{"compound": "disodium hexafluorozirconate (Na₂ZrF₆)", "space_group": "P3̄1m, no. 162", "system": "Zrᵢ⁰ defect, simulation box of 27 atoms", "method": "LDA", "net spin magnetisation per cell [Bohr magnetons]": 2, "largest local spin magnetic moment μ_spin [Bohr magnetons]": 0.665}
{"compound": "fluorite calcium difluoride", "system": "Nb_Ca defect, 12.5% Nb doping", "method": "PBEsol", "remark": "doubtful: a missing or small moment may come from starting with too little spin, or none", "net spin magnetisation per cell [Bohr magnetons]": 1, "largest local spin magnetic moment μ_spin [Bohr magnetons]": 0.656}
{"compound": "ScIn₃Ga₂N₆", "space_group": "P3m1, no. 156", "system": "V_N⁰ defect (site 3 of 6), simulation box of 36 atoms", "method": "LDA", "remark": "doubtful: the moment doesn't fit the electron count, so bands are partly filled on this k-mesh", "net spin magnetisation per cell [Bohr magnetons]": 0.850, "largest local spin magnetic moment μ_spin [Bohr magnetons]": 0.071}
{"compound": "SrTa₄O₁₁", "space_group": "P6₃22, no. 182", "system": "Cr_Ta defect (site 1 of 2), 1/8 substitution", "method": "r2SCAN", "net spin magnetisation per cell [Bohr magnetons]": 1, "largest local spin magnetic moment μ_spin [Bohr magnetons]": 1.057}
{"compound": "K₂AgAs", "space_group": "Cmcm, no. 63", "system": "Mn_Ag defect, 25% Mn doping", "method": "r2SCAN", "net spin magnetisation per cell [Bohr magnetons]": 4, "largest local spin magnetic moment μ_spin [Bohr magnetons]": 3.894}
{"compound": "Ba2Mn2As2O", "space_group": "C2/m", "system": "neutral O vacancy, 28-atom cell", "method": "r2SCAN", "net spin magnetisation per cell [Bohr magnetons]": 0.000}
{"compound": "bismuth orthotantalate (BiTaO₄)", "space_group": "P1̄, no. 2", "system": "Ni_Bi defect (site 2 of 2), 25% Ni doping", "method": "LDA+U", "net spin magnetisation per cell [Bohr magnetons]": 1, "largest local spin magnetic moment μ_spin [Bohr magnetons]": 0.819}
{"compound": "ZnS", "space_group": "Cm", "system": "Si substituting for S (site 4 of 5), 1 in 20", "method": "r²SCAN+D3(BJ)-ATM", "remark": "doubtful", "net spin magnetisation per cell [Bohr magnetons]": 0.222, "largest local spin magnetic moment μ_spin [Bohr magnetons]": 0.054}